Task: estimate the PET-OMat-S (machine-learned potential) result for Bi2SnPbK2 (space group P3m1).
Answer: formation energy -0.2 eV/atom

Task: estimate the DFT-PBEsol result for MgAuCsTe2 (space group Cmme).
Answer: formation energy -0.7 eV/atom